DFT results

KSr9Cu9P9 (R3m, no. 160) was studied in r²SCAN+rVV10, where its V/N equals 21.9 A^3/atom.
Within HSE, SmTiO2N (P2_1, no. 4) (remark: 4f levels left out) is found to have a calculated bandgap energy of 2.94 eV.
A (101) slab of YCoSi (Pnma, no. 62) was studied in RPBE (remark: on (101), next to Co and Y), where its activation barrier E_a for dissociating gaseous N2 on the surface, calculated with the RPBE functional equals 0.03 eV.
A (31-42) slab of LiAlZr6I12 (R-3, no. 148) was studied in r²SCAN+rVV10, where its surface formation energy equals 0.29 J/m^2.
Cd2Zn2PSeSBr (P222_1, no. 17) was studied in r²SCAN, where its total magnetic moment per atom equals 0.00 Bohr magnetons per atom.
Na2Sn(SH)6 (R-3, no. 148) was studied in r²SCAN+rVV10, where its V/N equals 17.6 A^3/atom.
RhPdCu2ZnAl3 (R3m, no. 160) was studied in r²SCAN, where its shear elastic modulus equals 62 GPa and its Young's modulus E equals 165 GPa.
Within r²SCAN, DyOF (P4/nmm, no. 129) (remark: 4f moments left out) is found to have a total magnetic moment per atom of 0.00 Bohr magnetons per atom.